Relaxed structures from a DFT study of the reaction O-H* + Ta(NMe2)5 → O-Ta(NMe2)4* + HNMe2 (first ligand exchange) on hydroxylated monoclinic HfO2(001), with 7.6 bridging OH per nm²

They can include metastable forms and reference structures, such as a clean host or a free molecule. Learned potentials proposed many of the starting structures, and made any amorphous part.

A slab (C10H46Hf32N5O72Ta), relaxed in r2SCAN+rVV10 with the first 36 atoms held:
166
Lattice="10.179 0 0 0 10.3684 0 0 0 32.5" pbc="T T F"
H 3.292 1.962 6
H 8.381 1.962 6.001
H 3.289 7.146 6
H 8.379 7.145 6
O 3.831 1.323 6.473
O 8.92 1.323 6.473
O 3.829 6.508 6.472
O 8.919 6.507 6.472
H 0.565 0.193 6.641
H 5.654 0.192 6.641
H 0.564 5.377 6.64
H 5.653 5.374 6.643
O 4.339 3.886 6.775
O 9.429 3.885 6.775
O 4.34 9.069 6.774
O 9.429 9.069 6.774
O 1.188 0.791 7.1
O 6.277 0.791 7.099
O 1.187 5.975 7.099
O 6.276 5.973 7.1
Hf 2.993 4.966 7.691
Hf 8.083 4.966 7.691
Hf 2.994 10.15 7.691
Hf 8.083 10.15 7.691
Hf 5.069 2.405 7.925
Hf 10.159 2.406 7.925
Hf 5.069 7.59 7.924
Hf 10.158 7.59 7.924
O 1.733 3.438 8.218
O 6.823 3.437 8.218
O 1.733 8.621 8.218
O 6.823 8.621 8.218
O 3.591 1.225 9.029
O 8.681 1.225 9.029
O 3.591 6.409 9.028
O 8.681 6.409 9.028
O 4.033 3.887 9.313
O 9.124 3.887 9.311
O 4.034 9.072 9.312
O 9.123 9.072 9.312
O 0.814 1.644 9.836
O 5.903 1.644 9.836
O 0.816 6.827 9.834
O 5.903 6.828 9.834
Hf 2.463 2.771 10.203
Hf 7.553 2.771 10.202
Hf 2.463 7.956 10.203
Hf 7.551 7.957 10.202
Hf 4.7 0.218 10.657
Hf 9.79 0.218 10.656
Hf 4.698 5.402 10.655
Hf 9.79 5.401 10.654
O 1.297 4.256 10.949
O 6.387 4.258 10.945
O 1.3 9.446 10.944
O 6.39 9.447 10.946
O 3.13 1.328 11.601
O 8.219 1.327 11.598
O 3.129 6.511 11.597
O 8.22 6.511 11.593
O 3.621 3.839 11.88
O 8.711 3.837 11.876
O 3.624 9.023 11.877
O 8.713 9.024 11.878
O 0.362 0.902 12.538
O 5.449 0.901 12.541
O 0.36 6.084 12.532
O 5.451 6.086 12.529
Hf 2.054 4.947 12.823
Hf 7.145 4.949 12.815
Hf 2.057 10.131 12.821
Hf 7.147 10.134 12.823
Hf 4.282 2.399 13.277
Hf 9.376 2.399 13.274
Hf 4.289 7.582 13.27
Hf 9.38 7.585 13.267
O 0.856 3.512 13.635
O 5.944 3.511 13.626
O 0.874 8.676 13.61
O 5.963 8.678 13.612
O 2.704 1.28 14.178
O 7.802 1.282 14.171
O 2.714 6.462 14.172
O 7.807 6.466 14.16
O 3.168 3.947 14.446
O 8.258 3.948 14.435
O 3.18 9.132 14.442
O 8.271 9.135 14.448
O 4.983 1.771 15.278
O 10.076 1.771 15.282
O 5.003 6.937 15.261
O 10.094 6.938 15.265
Hf 6.755 2.77 15.539
Hf 1.684 7.937 15.534
Hf 6.768 7.945 15.533
Hf 1.674 2.761 15.553
Hf 3.737 0.218 15.8
Hf 8.828 0.226 15.805
Hf 3.75 5.397 15.797
Hf 8.845 5.395 15.778
O 0.489 9.578 16.281
O 5.573 9.585 16.289
O 0.484 4.4 16.352
O 5.575 4.402 16.352
O 2.377 1.288 16.727
O 7.438 1.289 16.701
O 2.401 6.473 16.721
O 7.479 6.459 16.693
H 6.182 10.208 16.739
H 1.104 5.012 16.801
H 6.202 5.029 16.77
H 1.091 10.188 16.754
O 2.926 3.843 17.003
O 8.022 3.847 16.996
O 2.911 9.028 17.004
O 7.993 9.036 17.013
H 8.604 3.207 17.417
H 8.573 8.393 17.434
H 3.461 3.198 17.472
H 3.451 8.372 17.454
H 9.506 1.146 18.156
H 5.514 6.96 18.157
H 0.261 7.693 18.463
H 6.23 1.003 18.612
H 8.838 6.894 18.581
H 4.568 0.354 18.719
H 10.085 9.959 18.815
H 5.043 8.52 18.864
C 9.724 0.578 19.089
C 9.709 7.226 19.149
C 5.357 7.507 19.103
H 7.106 5.585 19.194
C 5.412 0.78 19.296
H 7.88 2.428 19.327
H 0.032 6.327 19.545
H 0.367 1.133 19.567
H 4.539 6.993 19.633
H 5.036 1.729 19.715
N 8.557 0.507 19.932
N 6.572 7.518 19.894
C 6.97 6.138 20.134
C 8.13 1.865 20.237
N 9.315 8.125 20.208
N 5.84 10.245 20.337
H 1.102 8.907 20.411
Ta 7.578 9.175 20.535
H 8.938 2.411 20.747
H 6.19 5.615 20.708
H 7.9 6.089 20.698
H 3.898 9.446 20.658
H 7.251 1.867 20.878
C 0.303 8.454 21.014
C 4.715 9.935 21.206
H 0.723 7.546 21.472
H 4.3 0.487 21.643
H 0.045 9.153 21.81
H 5.018 9.274 22.019
N 7.628 9.127 22.503
H 7.435 7.041 22.639
H 7.854 0.834 22.729
C 7.548 7.911 23.284
C 7.751 10.305 23.337
H 8.455 7.773 23.891
H 6.869 0.057 23.982
H 6.69 7.94 23.971
H 8.633 10.233 23.989

A slab (C10H46Hf32N5O72Ta), relaxed in r2SCAN+rVV10 with the first 36 atoms held:
166
Lattice="10.179 0 0 0 10.3684 0 0 0 32.5" pbc="T T F"
H 3.292 1.962 6
H 8.381 1.962 6.001
H 3.289 7.146 6
H 8.379 7.145 6
O 3.831 1.323 6.473
O 8.92 1.323 6.473
O 3.829 6.508 6.472
O 8.919 6.507 6.472
H 0.565 0.193 6.641
H 5.654 0.192 6.641
H 0.564 5.377 6.64
H 5.653 5.374 6.643
O 4.339 3.886 6.775
O 9.429 3.885 6.775
O 4.34 9.069 6.774
O 9.429 9.069 6.774
O 1.188 0.791 7.1
O 6.277 0.791 7.099
O 1.187 5.975 7.099
O 6.276 5.973 7.1
Hf 2.993 4.966 7.691
Hf 8.083 4.966 7.691
Hf 2.994 10.15 7.691
Hf 8.083 10.15 7.691
Hf 5.069 2.405 7.925
Hf 10.159 2.406 7.925
Hf 5.069 7.59 7.924
Hf 10.158 7.59 7.924
O 1.733 3.438 8.218
O 6.823 3.437 8.218
O 1.733 8.621 8.218
O 6.823 8.621 8.218
O 3.591 1.225 9.029
O 8.681 1.225 9.029
O 3.591 6.409 9.028
O 8.681 6.409 9.028
O 4.034 3.887 9.313
O 9.123 3.887 9.313
O 4.034 9.071 9.311
O 9.123 9.072 9.311
O 0.813 1.646 9.837
O 5.905 1.642 9.834
O 0.814 6.829 9.837
O 5.905 6.826 9.834
Hf 2.463 2.772 10.204
Hf 7.552 2.771 10.203
Hf 2.463 7.957 10.202
Hf 7.552 7.955 10.201
Hf 4.698 0.218 10.655
Hf 9.788 0.218 10.655
Hf 4.7 5.402 10.655
Hf 9.791 5.4 10.656
O 1.301 4.26 10.948
O 6.387 4.258 10.948
O 1.301 9.449 10.941
O 6.385 9.441 10.947
O 3.128 1.327 11.598
O 8.218 1.328 11.597
O 3.129 6.51 11.598
O 8.22 6.511 11.597
O 3.623 3.838 11.88
O 8.712 3.839 11.879
O 3.623 9.022 11.873
O 8.71 9.023 11.874
O 0.358 0.899 12.539
O 5.45 0.905 12.533
O 0.36 6.079 12.537
O 5.453 6.089 12.532
Hf 7.143 4.946 12.822
Hf 2.06 4.951 12.822
Hf 2.055 10.133 12.817
Hf 7.144 10.132 12.817
Hf 4.287 2.4 13.276
Hf 9.379 2.402 13.273
Hf 4.291 7.585 13.271
Hf 9.372 7.58 13.267
O 0.87 3.502 13.623
O 5.951 3.503 13.626
O 0.867 8.674 13.603
O 5.948 8.697 13.63
O 2.711 1.285 14.173
O 7.801 1.279 14.17
O 2.717 6.471 14.175
O 7.794 6.462 14.172
O 8.263 3.945 14.441
O 3.179 3.96 14.448
O 3.172 9.138 14.43
O 8.262 9.129 14.435
O 4.999 1.75 15.276
O 10.082 1.773 15.275
O 5 6.943 15.268
O 10.08 6.944 15.261
Hf 1.678 2.762 15.541
Hf 6.77 2.756 15.543
Hf 1.672 7.934 15.525
Hf 6.772 7.943 15.546
Hf 3.748 0.204 15.792
Hf 8.834 0.217 15.783
Hf 3.746 5.41 15.811
Hf 8.839 5.396 15.794
O 0.489 4.404 16.333
O 5.576 4.383 16.325
O 0.496 9.612 16.273
O 5.573 9.579 16.347
O 2.381 1.272 16.714
O 7.487 1.293 16.722
H 1.111 5.049 16.741
O 2.334 6.441 16.709
O 7.499 6.483 16.721
H 1.118 10.249 16.688
H 6.188 4.979 16.803
H 6.195 10.192 16.793
O 2.941 3.822 16.996
O 8.01 3.849 17.003
O 2.923 8.991 16.959
O 8.016 9.038 16.993
H 3.513 3.17 17.409
H 8.546 3.202 17.467
H 8.553 8.397 17.468
H 3.407 8.409 17.551
H 5.158 6.643 17.969
H 10.172 7.668 18.42
H 3.902 5.547 18.642
H 1.189 8.942 18.71
C 4.805 6.114 18.877
H 3.529 0.41 18.966
H 1.7 4.09 19.087
H 5.612 5.409 19.133
H 4.686 9.437 19.099
C 0.371 8.392 19.173
H 0.646 5.483 19.35
H 9.727 9.095 19.381
H 6.35 8.122 19.618
C 4.058 10.117 19.67
C 1.278 4.752 19.853
N 4.544 7.039 19.951
H 4.717 0.39 20.277
H 3.699 3.826 20.279
H 1.642 0.543 20.366
C 5.787 7.626 20.424
N 0.813 7.726 20.367
H 0.644 4.134 20.509
H 9.249 6.516 20.495
N 3.118 9.394 20.502
N 2.327 5.415 20.604
H 6.445 6.847 20.839
Ta 2.751 7.401 20.845
C 3.266 4.421 21.097
C 9.88 7.175 21.112
C 2.216 10.356 21.122
H 5.598 8.365 21.204
H 9.23 7.981 21.486
H 4.084 4.892 21.646
H 2.779 0.731 21.707
H 2.765 3.709 21.771
H 1.51 9.861 21.79
H 0.051 6.594 21.967
N 2.956 7.413 22.818
H 4.06 9.201 22.906
H 1.904 5.625 23.16
C 3.67 8.433 23.571
C 2.418 6.405 23.717
H 4.508 7.992 24.128
H 3.218 5.939 24.309
H 3.006 8.913 24.303
H 1.708 6.855 24.425

A slab (C10H46Hf32N5O72Ta), relaxed in r2SCAN+rVV10 with the first 36 atoms held:
166
Lattice="10.179 0 0 0 10.3684 0 0 0 32.5" pbc="T T F"
H 3.292 1.962 6
H 8.381 1.962 6.001
H 3.289 7.146 6
H 8.379 7.145 6
O 3.831 1.323 6.473
O 8.92 1.323 6.473
O 3.829 6.508 6.472
O 8.919 6.507 6.472
H 0.565 0.193 6.641
H 5.654 0.192 6.641
H 0.564 5.377 6.64
H 5.653 5.374 6.643
O 4.339 3.886 6.775
O 9.429 3.885 6.775
O 4.34 9.069 6.774
O 9.429 9.069 6.774
O 1.188 0.791 7.1
O 6.277 0.791 7.099
O 1.187 5.975 7.099
O 6.276 5.973 7.1
Hf 2.993 4.966 7.691
Hf 8.083 4.966 7.691
Hf 2.994 10.15 7.691
Hf 8.083 10.15 7.691
Hf 5.069 2.405 7.925
Hf 10.159 2.406 7.925
Hf 5.069 7.59 7.924
Hf 10.158 7.59 7.924
O 1.733 3.438 8.218
O 6.823 3.437 8.218
O 1.733 8.621 8.218
O 6.823 8.621 8.218
O 3.591 1.225 9.029
O 8.681 1.225 9.029
O 3.591 6.409 9.028
O 8.681 6.409 9.028
O 4.033 3.886 9.313
O 9.124 3.888 9.312
O 4.034 9.072 9.312
O 9.124 9.072 9.312
O 0.814 1.644 9.836
O 5.903 1.645 9.837
O 0.815 6.827 9.834
O 5.903 6.829 9.835
Hf 2.462 2.771 10.204
Hf 7.553 2.771 10.203
Hf 2.463 7.956 10.202
Hf 7.552 7.956 10.202
Hf 4.699 0.218 10.656
Hf 9.789 0.217 10.656
Hf 4.7 5.4 10.654
Hf 9.789 5.402 10.655
O 1.298 4.258 10.949
O 6.389 4.258 10.944
O 1.298 9.444 10.946
O 6.389 9.447 10.943
O 3.128 1.328 11.599
O 8.219 1.327 11.599
O 3.13 6.51 11.595
O 8.22 6.511 11.595
O 3.622 3.838 11.88
O 8.714 3.837 11.878
O 3.622 9.023 11.875
O 8.712 9.024 11.875
O 0.361 0.902 12.537
O 5.446 0.9 12.542
O 0.362 6.087 12.534
O 5.451 6.081 12.53
Hf 2.056 4.95 12.821
Hf 7.146 4.947 12.818
Hf 2.058 10.134 12.819
Hf 7.144 10.132 12.819
Hf 4.287 2.402 13.279
Hf 9.376 2.399 13.276
Hf 4.291 7.58 13.266
Hf 9.376 7.585 13.271
O 0.862 3.506 13.629
O 5.951 3.506 13.624
O 0.868 8.689 13.621
O 5.959 8.677 13.608
O 2.71 1.28 14.175
O 7.796 1.281 14.174
O 2.714 6.472 14.168
O 7.802 6.462 14.165
O 8.261 3.944 14.44
O 3.171 3.957 14.446
O 3.185 9.129 14.439
O 8.262 9.13 14.437
O 4.983 1.783 15.285
O 10.083 1.76 15.279
O 4.998 6.936 15.26
O 10.083 6.95 15.263
Hf 1.673 2.766 15.549
Hf 6.762 2.766 15.546
Hf 1.681 7.941 15.533
Hf 6.763 7.942 15.534
Hf 3.746 0.207 15.788
Hf 8.822 0.214 15.792
Hf 3.74 5.406 15.798
Hf 8.845 5.397 15.786
O 0.486 4.4 16.342
O 5.574 4.401 16.334
O 0.461 9.59 16.326
O 5.601 9.621 16.271
O 2.379 1.286 16.719
O 7.476 1.297 16.726
H 1.118 5.065 16.711
O 2.303 6.407 16.69
O 7.501 6.477 16.709
H 1.102 10.244 16.681
H 6.211 10.245 16.72
H 6.194 5.017 16.775
O 2.94 8.989 16.928
O 2.944 3.835 17.007
O 8.011 3.853 17.002
O 7.992 9.031 17
H 3.525 3.173 17.39
H 8.556 3.2 17.448
H 8.537 8.368 17.434
H 2.817 8.97 17.902
H 5.401 7.533 18.08
H 4.179 6.263 18.342
H 0.953 7.353 18.306
H 3.896 0.542 18.713
H 5.879 6.011 18.844
C 5.065 6.746 18.773
H 9.949 8.572 18.844
H 1.649 0.57 19.011
H 9.586 6.837 19
C 0.212 7.589 19.074
H 4.888 9.499 19.137
H 1.601 4.234 19.21
C 4.106 10.162 19.495
H 3.976 4.068 19.654
N 2.893 9.427 19.842
C 1.812 0.038 19.958
N 4.723 7.291 20.062
C 1.488 4.679 20.209
H 0.589 5.286 20.224
H 6.492 8.464 20.154
H 0.887 9.932 20.275
H 4.496 0.363 20.355
N 0.824 7.585 20.378
C 3.792 4.552 20.624
N 2.661 5.469 20.562
H 2.069 0.81 20.703
Ta 2.82 7.509 20.707
C 5.908 7.752 20.757
H 1.358 3.848 20.918
H 4.701 5.062 20.936
H 6.579 6.907 20.983
H 3.581 3.744 21.342
H 9.354 8.5 21.329
H 9.346 6.733 21.383
C 10.005 7.615 21.426
H 5.645 8.242 21.697
H 0.293 7.643 22.412
H 3.138 9.93 22.399
N 3.04 7.84 22.627
H 3.017 5.828 23.22
C 3.189 9.175 23.183
C 3.121 6.819 23.658
H 4.152 9.276 23.701
H 2.396 9.381 23.914
H 4.083 6.876 24.185
H 2.327 6.959 24.405

A slab (C10H46Hf32N5O72Ta), relaxed in r2SCAN+rVV10 with the first 36 atoms held:
166
Lattice="10.179 0 0 0 10.3684 0 0 0 32.5" pbc="T T F"
H 3.292 1.962 6
H 8.381 1.962 6.001
H 3.289 7.146 6
H 8.379 7.145 6
O 3.831 1.323 6.473
O 8.92 1.324 6.473
O 3.829 6.508 6.472
O 8.919 6.507 6.472
H 0.565 0.193 6.641
H 5.654 0.192 6.641
H 0.564 5.377 6.64
H 5.653 5.374 6.643
O 4.339 3.886 6.775
O 9.429 3.885 6.775
O 4.34 9.07 6.774
O 9.429 9.07 6.774
O 1.188 0.791 7.1
O 6.277 0.791 7.099
O 1.187 5.975 7.099
O 6.276 5.973 7.1
Hf 2.993 4.966 7.691
Hf 8.083 4.966 7.691
Hf 2.994 10.15 7.691
Hf 8.083 10.15 7.691
Hf 5.069 2.406 7.925
Hf 10.158 2.406 7.924
Hf 5.069 7.59 7.924
Hf 10.158 7.59 7.924
O 1.733 3.438 8.218
O 6.823 3.437 8.218
O 1.733 8.621 8.218
O 6.823 8.621 8.218
O 3.591 1.225 9.029
O 8.681 1.225 9.029
O 3.592 6.409 9.028
O 8.681 6.409 9.028
O 4.033 3.887 9.313
O 9.124 3.887 9.311
O 4.035 9.072 9.312
O 9.123 9.072 9.313
O 0.814 1.644 9.835
O 5.903 1.644 9.836
O 0.816 6.827 9.834
O 5.903 6.829 9.835
Hf 2.463 2.771 10.203
Hf 7.553 2.771 10.202
Hf 2.463 7.956 10.202
Hf 7.551 7.957 10.202
Hf 4.701 0.218 10.657
Hf 9.79 0.218 10.656
Hf 4.698 5.402 10.654
Hf 9.79 5.401 10.654
O 1.297 4.255 10.95
O 6.387 4.258 10.944
O 1.3 9.446 10.944
O 6.39 9.447 10.946
O 3.13 1.328 11.6
O 8.22 1.327 11.598
O 3.129 6.511 11.597
O 8.22 6.511 11.592
O 3.621 3.839 11.88
O 8.712 3.837 11.875
O 3.625 9.023 11.877
O 8.713 9.025 11.879
O 0.362 0.902 12.538
O 5.45 0.901 12.541
O 0.36 6.084 12.532
O 5.451 6.086 12.529
Hf 2.054 4.947 12.823
Hf 7.145 4.949 12.815
Hf 2.057 10.131 12.821
Hf 7.148 10.133 12.824
Hf 4.281 2.399 13.276
Hf 9.376 2.399 13.274
Hf 4.29 7.582 13.27
Hf 9.38 7.585 13.268
O 0.855 3.512 13.635
O 5.943 3.512 13.625
O 0.875 8.676 13.608
O 5.964 8.678 13.613
O 2.703 1.28 14.177
O 7.802 1.282 14.171
O 2.716 6.463 14.171
O 7.807 6.466 14.16
O 3.168 3.947 14.446
O 8.258 3.947 14.433
O 3.181 9.132 14.441
O 8.272 9.135 14.451
O 4.98 1.774 15.276
O 10.075 1.772 15.283
O 5.004 6.938 15.262
O 10.097 6.937 15.263
Hf 6.754 2.77 15.537
Hf 1.685 7.937 15.532
Hf 6.768 7.946 15.536
Hf 1.674 2.762 15.554
Hf 3.737 0.219 15.799
Hf 8.827 0.226 15.81
Hf 3.751 5.397 15.798
Hf 8.847 5.394 15.776
O 0.491 9.576 16.278
O 5.575 9.594 16.286
O 0.485 4.399 16.355
O 5.575 4.402 16.351
O 2.376 1.288 16.726
O 7.426 1.283 16.697
O 2.402 6.474 16.721
O 7.486 6.46 16.692
H 1.093 10.189 16.749
H 6.186 10.226 16.722
H 1.105 5.011 16.804
H 6.204 5.025 16.773
O 2.926 3.843 17.004
O 8.022 3.843 16.993
O 2.913 9.029 17.004
O 7.994 9.034 17.017
H 8.602 3.206 17.419
H 8.566 8.384 17.439
H 3.464 3.198 17.469
H 3.449 8.369 17.453
H 9.473 1.178 18.113
H 5.543 6.923 18.112
H 0.257 7.619 18.482
H 8.826 6.841 18.627
H 4.576 0.448 18.715
H 6.237 1.101 18.652
H 5.115 8.532 18.727
H 10.039 9.972 18.739
C 9.696 0.591 19.034
C 5.384 7.52 19.026
C 9.698 7.188 19.184
C 5.416 0.844 19.318
H 7.079 5.553 19.251
H 7.909 2.485 19.385
H 0.356 1.127 19.504
H 0.011 6.306 19.624
H 4.534 7.063 19.557
H 5.035 1.766 19.788
N 6.577 7.528 19.847
N 8.545 0.523 19.894
C 6.925 6.15 20.162
N 9.311 8.144 20.196
C 8.163 1.875 20.265
H 1.1 8.935 20.314
N 5.834 10.247 20.308
Ta 7.572 9.186 20.503
H 3.875 9.458 20.514
H 6.114 5.673 20.732
H 8.992 2.38 20.783
H 7.835 6.099 20.758
H 7.296 1.875 20.923
C 0.309 8.532 20.962
C 4.693 9.862 21.126
H 0.733 7.662 21.483
H 4.291 0.365 21.664
H 0.06 9.292 21.704
H 4.974 9.104 21.858
N 7.615 9.139 22.478
H 8.286 7.154 22.611
H 6.96 0.749 22.735
C 7.973 7.971 23.258
C 7.29 10.266 23.329
H 8.16 0.207 23.925
H 7.126 7.626 23.867
H 8.802 8.199 23.944
H 6.483 10.008 24.03

A slab (C8H39Hf32N4O72Ta), relaxed in r2SCAN+rVV10 with the first 36 atoms held:
156
Lattice="10.179 0 0 0 10.3684 0 0 0 32.5" pbc="T T F"
H 3.292 1.962 6
H 8.381 1.962 6.001
H 3.289 7.146 6
H 8.379 7.145 6
O 3.831 1.323 6.473
O 8.92 1.323 6.473
O 3.829 6.508 6.472
O 8.919 6.507 6.472
H 0.565 0.193 6.641
H 5.654 0.192 6.641
H 0.564 5.377 6.64
H 5.653 5.374 6.643
O 4.339 3.886 6.775
O 9.429 3.885 6.775
O 4.34 9.069 6.774
O 9.429 9.069 6.774
O 1.188 0.791 7.1
O 6.277 0.791 7.099
O 1.187 5.975 7.099
O 6.276 5.973 7.1
Hf 2.993 4.966 7.691
Hf 8.083 4.966 7.691
Hf 2.994 10.15 7.691
Hf 8.083 10.15 7.691
Hf 5.069 2.405 7.925
Hf 10.159 2.406 7.925
Hf 5.069 7.59 7.924
Hf 10.158 7.59 7.924
O 1.733 3.438 8.218
O 6.823 3.437 8.218
O 1.733 8.621 8.218
O 6.823 8.621 8.218
O 3.591 1.225 9.029
O 8.681 1.225 9.029
O 3.591 6.409 9.028
O 8.681 6.409 9.028
O 4.036 3.888 9.301
O 9.125 3.887 9.308
O 4.039 9.071 9.306
O 9.121 9.073 9.319
O 0.808 1.644 9.842
O 5.903 1.656 9.848
O 0.814 6.829 9.833
O 5.894 6.848 9.844
Hf 2.464 2.768 10.19
Hf 7.558 2.775 10.208
Hf 2.465 7.955 10.194
Hf 7.548 7.964 10.211
Hf 4.699 5.399 10.646
Hf 4.721 0.205 10.656
Hf 9.779 0.217 10.663
Hf 9.786 5.404 10.653
O 1.295 4.264 10.929
O 6.411 4.291 10.908
O 1.293 9.445 10.931
O 6.416 9.46 10.955
O 3.14 1.321 11.583
O 8.208 1.327 11.637
O 3.128 6.511 11.59
O 8.21 6.515 11.605
O 3.615 3.838 11.841
O 8.72 3.825 11.871
O 3.627 9.017 11.854
O 8.716 9.025 11.905
O 0.353 0.89 12.539
O 0.345 6.081 12.537
O 5.436 6.058 12.541
O 5.446 0.86 12.556
Hf 2.043 4.945 12.795
Hf 7.159 4.963 12.794
Hf 2.044 10.116 12.797
Hf 7.18 10.141 12.875
Hf 4.271 2.386 13.218
Hf 9.377 2.383 13.297
Hf 4.3 7.59 13.253
Hf 9.361 7.584 13.305
O 5.98 3.459 13.514
O 0.865 3.485 13.604
O 6.008 8.642 13.58
O 0.862 8.661 13.606
O 2.688 1.272 14.126
O 2.706 6.464 14.147
O 7.787 6.454 14.195
O 7.804 1.295 14.287
O 3.18 3.948 14.393
O 8.266 3.961 14.412
O 3.164 9.112 14.388
O 8.304 9.175 14.522
O 4.967 1.791 15.191
O 10.097 1.77 15.305
O 10.067 6.907 15.281
O 4.976 7.006 15.268
Hf 6.714 2.81 15.43
Hf 1.711 2.759 15.518
Hf 1.655 7.93 15.508
Hf 6.798 7.945 15.521
Hf 3.765 0.202 15.703
Hf 3.733 5.433 15.731
Hf 8.819 5.327 15.83
Hf 8.852 0.312 16.041
O 5.609 4.508 16.074
O 5.587 9.607 16.194
O 0.526 4.433 16.281
O 0.475 9.545 16.291
H 6.212 5.144 16.523
H 6.172 10.286 16.606
O 2.525 1.329 16.661
H 1.144 5.106 16.653
O 7.482 6.447 16.739
O 2.37 6.473 16.702
O 7.15 1.3 16.832
H 1.079 10.071 16.844
O 7.97 3.662 16.966
O 2.981 3.867 16.957
O 2.915 9.043 16.953
O 7.941 9.014 17.039
H 3.587 3.201 17.299
H 3.448 8.38 17.4
H 8.474 8.354 17.49
H 0.56 2.642 17.873
N 9.398 1.044 18.249
H 1.342 1.156 18.419
H 5.444 10.352 18.412
C 0.455 1.779 18.53
H 10.052 4.373 18.495
H 4.806 5.198 18.465
Ta 7.547 2.422 18.559
H 6.581 5.296 18.573
H 0.125 9.602 18.902
N 5.778 3.376 18.959
C 5.696 4.827 18.999
H 8.547 9.694 19.172
C 9.469 10.264 19.171
H 4.393 1.807 19.308
H 3.721 3.43 19.418
H 6.403 9.24 19.384
C 5.901 10.219 19.389
C 9.621 4.586 19.468
H 9.253 5.624 19.469
H 0.442 2.16 19.56
C 4.608 2.823 19.629
N 6.819 0.922 19.697
N 8.529 3.685 19.777
H 5.584 5.173 20.036
H 5.092 10.171 20.132
H 9.659 0.239 20.196
H 0.249 4.528 20.211
H 4.734 2.813 20.724
C 7.167 0.852 21.108
C 7.97 4.044 21.073
H 7.811 5.128 21.135
H 7.015 3.551 21.25
H 7.985 1.524 21.361
H 7.494 10.204 21.369
H 6.304 1.091 21.749
H 8.654 3.767 21.887

A slab (C8H39Hf32N4O72Ta), relaxed in r2SCAN+rVV10 with the first 36 atoms held:
156
Lattice="10.179 0 0 0 10.3684 0 0 0 32.5" pbc="T T F"
H 3.292 1.962 6
H 8.381 1.962 6.001
H 3.289 7.146 6
H 8.379 7.145 6
O 3.831 1.323 6.473
O 8.92 1.323 6.473
O 3.829 6.508 6.472
O 8.919 6.507 6.472
H 0.565 0.193 6.641
H 5.654 0.192 6.641
H 0.564 5.377 6.64
H 5.653 5.374 6.643
O 4.339 3.886 6.775
O 9.429 3.885 6.775
O 4.34 9.069 6.774
O 9.429 9.069 6.774
O 1.188 0.791 7.1
O 6.277 0.791 7.099
O 1.187 5.975 7.099
O 6.276 5.973 7.1
Hf 2.993 4.966 7.691
Hf 8.083 4.966 7.691
Hf 2.994 10.15 7.691
Hf 8.083 10.15 7.691
Hf 5.069 2.405 7.925
Hf 10.159 2.406 7.925
Hf 5.069 7.59 7.924
Hf 10.158 7.59 7.924
O 1.733 3.438 8.218
O 6.823 3.437 8.218
O 1.733 8.621 8.218
O 6.823 8.621 8.218
O 3.591 1.225 9.029
O 8.681 1.225 9.029
O 3.591 6.409 9.028
O 8.681 6.409 9.028
O 4.037 3.888 9.301
O 9.124 3.887 9.311
O 4.039 9.071 9.306
O 9.12 9.073 9.319
O 0.808 1.645 9.842
O 5.905 1.651 9.844
O 0.813 6.829 9.835
O 5.897 6.843 9.842
Hf 2.465 2.768 10.19
Hf 7.557 2.775 10.208
Hf 2.464 7.955 10.195
Hf 7.548 7.963 10.21
Hf 4.699 5.4 10.646
Hf 4.72 0.206 10.656
Hf 9.781 0.217 10.662
Hf 9.784 5.404 10.655
O 1.294 4.263 10.929
O 6.406 4.284 10.917
O 1.294 9.448 10.931
O 6.41 9.453 10.961
O 3.14 1.321 11.582
O 8.208 1.328 11.637
O 3.128 6.511 11.589
O 8.21 6.515 11.604
O 3.616 3.837 11.84
O 8.718 3.828 11.878
O 3.626 9.019 11.856
O 8.715 9.026 11.902
O 0.351 0.89 12.541
O 5.452 0.87 12.549
O 0.344 6.079 12.539
O 5.441 6.068 12.539
Hf 2.043 4.944 12.792
Hf 7.156 4.96 12.801
Hf 2.044 10.118 12.8
Hf 7.18 10.144 12.873
Hf 4.273 2.386 13.221
Hf 9.374 2.383 13.299
Hf 4.298 7.592 13.253
Hf 9.36 7.585 13.301
O 5.976 3.467 13.537
O 0.862 3.486 13.605
O 0.865 8.657 13.602
O 5.991 8.667 13.602
O 2.696 1.271 14.124
O 2.705 6.465 14.143
O 7.786 6.455 14.191
O 7.8 1.299 14.291
O 3.18 3.947 14.386
O 8.264 3.956 14.427
O 3.165 9.112 14.393
O 8.3 9.174 14.51
O 4.979 1.775 15.194
O 10.098 1.769 15.3
O 10.062 6.911 15.284
O 4.975 7.006 15.263
Hf 1.711 2.758 15.513
Hf 6.709 2.806 15.456
Hf 1.657 7.926 15.507
Hf 6.793 7.945 15.521
Hf 3.78 0.188 15.715
Hf 3.731 5.435 15.725
Hf 8.824 5.326 15.827
Hf 8.859 0.306 16.027
O 5.602 4.509 16.092
O 0.523 4.433 16.284
O 0.484 9.545 16.275
O 5.583 9.585 16.28
H 6.21 5.154 16.525
O 2.537 1.325 16.648
H 1.138 5.094 16.677
O 7.462 6.432 16.729
O 2.37 6.469 16.701
H 6.16 10.275 16.687
O 7.164 1.278 16.844
H 1.084 10.065 16.836
O 2.982 3.862 16.935
O 7.973 3.669 16.994
O 2.905 9.036 16.956
O 7.993 8.981 17.015
H 3.622 3.2 17.22
H 8.555 8.317 17.423
H 3.439 8.385 17.419
H 0.38 2.766 17.844
N 9.406 1.018 18.228
H 1.334 1.319 18.249
C 0.414 1.861 18.456
Ta 7.591 2.412 18.565
H 4.741 5.112 18.648
H 6.511 5.223 18.596
H 8.662 5.393 18.587
H 6.764 9.637 18.657
N 5.754 3.266 18.883
H 0.364 9.743 18.947
H 3.649 3.117 19.044
C 5.676 4.704 19.065
H 8.791 9.546 19.107
H 4.52 1.584 19.211
H 0.087 4.891 19.199
C 9.599 10.263 19.16
C 4.559 2.65 19.434
C 9.19 4.946 19.428
H 0.467 2.186 19.498
C 6.5 9.991 19.648
N 8.646 3.642 19.757
H 5.408 9.908 19.771
N 6.927 0.989 19.863
H 5.68 4.958 20.138
H 9.657 0.255 20.195
H 9.071 5.631 20.279
H 6.949 9.309 20.386
H 4.506 2.779 20.524
C 9.136 3.252 21.073
H 0.039 3.427 21.148
C 6.578 1.37 21.224
H 8.96 2.197 21.274
H 6.639 2.449 21.371
H 5.562 1.047 21.478
H 7.258 0.89 21.943
H 8.655 3.842 21.865
